At the r2SCAN+rVV10 on rev-vdW-DF2 geometries level, an ordered monolayer of the amine C12H27N (R-NH2 → RNH2*, R = dodecyl) on bare RuO2(110) (remark: not checked against measurements; r2SCAN+rVV10's magnetism here may be an artefact; a small difference, which magnifies errors; at one density or more, without spin, though the layer may be magnetic) shows a reaction energy per added molecule (on going from 2.55 to 3.40 per nm², negative if favourable) of -2.4 eV. According to hybrid DFT (HSE06), a W substitutional on Hf (W(Hf)) in ferroelectric orthorhombic hafnia (charge -2, spin 1, about C1 symmetry, nucleus: W with 6 O at 2.09 to 2.32 Å and 1 Hf at 2.88 Å, part of the defect and with the most spin) (remark: transition-metal guests' couplings missed their lab check; this charge is never the stable one; much of the isotropic part may be the PAW potential's error; the PAW potential made test molecules' isotropic parts too large; the electron may be partly the host's own; the orbital term is left out, and may be large; the isotropic part lacks core polarization; in a test radical the isotropic part was over 25% off the all-electron value) has an isotropic ¹⁸³W hyperfine coupling a of -148 MHz. At the LAK on r2SCAN geometries level, an O atom (bonded to 3 In and 1 Zn at 2.03 to 2.28 Å) in amorphous In-Ga-Zn oxide (In:Ga:Zn = 10:1:1) (defect-free, quenched sample 6) (remark: such values missed their lab check; a learned potential made the glass) shows a quadrupole coupling C_Q of ¹⁷O of -2.67 MHz. According to DD-PBE0 on HSE06 geometries, the B-Hf pair (B(Si)–Hf(Si)) in α-quartz silica [P3₂21] (charge 0, spin 1/2, about C1 symmetry, nucleus: O with 1 B at 1.49 Å and 1 Si at 1.65 Å, 2.09 Å from the atom with the most spin) has an isotropic ¹⁷O hyperfine coupling a of -47.1 MHz, an axial ¹⁷O hyperfine coupling b (A∥ = a + 2b) of -66.9 MHz, a quadrupole coupling eQVzz/h of ¹⁷O of 8.03 MHz and a net spin on the atom (in its Voronoi cell) of 0.389 electrons. At the DFT (r2SCAN) level, an O atom (bonded to 2 In and 2 Ga; 3.71 Å from the defect) at interstitial H (charge -1; as a hydroxyl; nearest metals Ga at 2.5 Å, Ga at 2.6 Å, In at 2.8 Å, Ga at 2.8 Å and Ga at 3.6 Å) in amorphous oxide with a metal composition of In:Ga:Zn = 1:4:1 (remark: such values missed their lab check; a learned potential made the glass; metals trap two of the electrons, and in HSE06 such forms are almost never as stable as charge +1) shows a quadrupole coupling C_Q of ¹⁷O of 3.94 MHz and a field-gradient asymmetry η of 0.33. At the hybrid DFT (HSE06) level, the Li-Li pair (Li(Al)–Li(Al)) in aluminum nitride (charge -1, spin 1/2, about C1 symmetry, nucleus: Li with 4 N at 1.88 to 2.03 Å, part of the defect, 1.95 Å from the atom with the most spin) (remark: the ground state is unsure) shows a principal ⁷Li hyperfine value (smallest in size) of -0.73 MHz, a principal ⁷Li hyperfine value (middle in size) of -4.68 MHz and a principal ⁷Li hyperfine value (largest in size) of -10.1 MHz. According to r2SCAN ΔSCF on r2SCAN+rVV10 geometries, an N atom (bonded to 2 C, and to Zn of the surface) of intact adsorbed pyridine on bare zinc-blende ZnS(110) (adsorbed at an areal density of 0.82/nm²) (remark: its lab check passed, but had no case like this; less sure, as electrons probably drifted into a level that the hole pulls down) has a core-level N 1s binding energy (from the vacuum level of the adsorbate-free surface, calibrated to one measured line) of 405.22 eV. According to PBE0-D3(BJ) on r2SCAN+rVV10 geometries, the reaction Si-H + HBr → Si-Br + H2 of one molecule with one Si-H bond in hydrogenated amorphous silicon (a-Si:H) containing 10% hydrogen (H₁₂Si₁₀₈ supercell) (attack on Si at one representative 1.5 Å bond, its nearest-neighbour distances being 1.50 Å to H and 2.38, 2.39 and 2.41 Å to Si, with the outgoing H attached to 1 Si) (remark: a learned potential made the glass) has a theoretical gap of the cell at Γ (before the molecule comes) of 2.23 eV, a theoretical gap of the cell at Γ (with the molecule beside it, before it reacts) of 2.24 eV, a theoretical gap of the cell at Γ (at the transition state) of 2.27 eV and a theoretical gap of the cell at Γ (in the product) of 2.21 eV. According to r2SCAN+rVV10//rev-vdW-DF2, the reaction Ti(CH3)2Cp2* → Ti(CH2)(CH3)Cp2* + H* on Si-terminated C54-TiSi2(111) precovered with 17.6 Ti per nm² (in-plane cell area 1.82 nm²) (remark: the same calculation in rev-vdW-DF2 missed its lab check on clean surfaces' barriers; the program warned about an electronic state; it may split as it lands) has an activation barrier from the adsorbed reactant of 0.29 eV. At the hybrid DFT (HSE06) level, a Rh substitutional on Zr (Rh(Zr)) in monoclinic zirconium dioxide (charge -2, spin 1/2, about C1 symmetry, nucleus: O with 2 Zr at 2.00 to 2.11 Å and 1 Rh at 2.15 Å, 2.15 Å from the atom with the most spin) (remark: this charge is never the stable one) shows a net p spin on the atom (in its PAW sphere) of 0.009 electrons. At the rev-vdW-DF2 level, an ordered monolayer of the amine C18H39N (R-NH2 → RNH2*, R = octadecyl) on bare CoSi2(111), ending in a Si-Co-Si trilayer (remark: not checked against measurements; a small difference, which magnifies errors; at one density or more, not every molecule is bonded to the surface) shows a reaction energy per added molecule (on going from 3.28 to 4.10 per nm², negative if favourable) of -1.6 eV and a reaction energy per added molecule (on going from 4.10 to 5.47 per nm², negative if favourable) of 2.8 eV. According to HISS, the Ge-Se pair (Ge(Si)–Se(Si)) in silicon (μ_tot(q = +1) = 1 μB, μ_tot(q = 0) = 0 μB) (remark: such values missed their lab check) has a relaxation energy (charge +1, from the geometry of charge 0) of 0.02 eV, a Huang Rhys factor (charge +1, from the geometry of charge 0) of 0.53, an effective phonon energy (charge +1, along the +1/0 configuration coordinate) of 36 meV, a relaxation energy (charge 0, from the geometry of charge +1) of 0.02 eV, a Huang Rhys factor (charge 0, from the geometry of charge +1) of 0.52 and an effective phonon energy (charge 0, along the +1/0 configuration coordinate) of 36 meV. According to ωB97X-D3(BJ), the gas-phase reaction RhH(CO)₄ + CH₃SH → Rh(CH₃S)(CO)₄ + H₂ has a reaction entropy at 298 K and 1 bar of -43.3 J/(mol K) and a zero-point contribution to the reaction enthalpy of -12.9 kJ/mol. At the PBEsol on HSE06 geometries level, the C-vacancy pair (C(N)–V(B)) in c-boron nitride (0 charge state, spin-1, near-C_3v symmetry) shows a net spin on all the B atoms of 0.05 electrons, a net spin on all the C atoms of -0.02 electrons and a net spin on all the N atoms of 1.98 electrons. According to DFT (PBEsol), the step along [0001] on the (10-10) surface of Co [P63/mmc] (unreconstructed, terrace ending in a close pair of planes, one layer high, from the vicinal (4-1-30) surface with terraces 8.6 Å wide, second lowest-energy edge termination in PBEsol, whose least coordinated atom is Co with 5 neighbours) (remark: the same calculation in r2SCAN+rVV10 missed its lab check) has a step formation energy per period of 1111 meV and a step formation energy per length of 280.6 meV/Å. At the binary-encounter-Bethe (BEB) theory on G0W0 levels//ωB97X-D3(BJ) level, gaseous CH (name: methylidyne) (remark: not checked against measurements) shows a total electron-impact ionization cross section at 100 eV of 2.46 Å², a total electron-impact ionization cross section at 200 eV of 1.92 Å², a total electron-impact ionization cross section at 500 eV of 1.11 Å² and a total electron-impact ionization cross section at 1000 eV of 0.669 Å².